Calculated properties

## monoclinic Rb$_4$HClBr$_2$ in P2/m
r2SCAN meta-GGA results
remark: doubtful
directionally averaged hole effective mass (harmonic mean): 4.982 m₀

## monoclinic TaMoS$_3$Te in Pm, chlorine atom occupying a sulfur lattice site (site 1 of 6), on 1 of 12 sublattice sites
r2SCAN meta-GGA results
remark: doubtful: it includes the strain energy of another functional's geometry
substitution energy: 0.6 eV

## monoclinic In$_7$GaAs$_7$Sb in Cm, neutral arsenic vacancy (site 4 of 5), supercell of 32 atoms
DFT-LDA results
theoretical energy separation between the highest filled and lowest empty states: 0.000 eV

## cubic YScInAl(110) surface in F-43m, d$_{slab}$ = 10.0 Å
rev-vdW-DF2 results
remark: doubtful: it includes the strain energy of another functional's geometry
γ$_{surf}$: 1.2 J/m²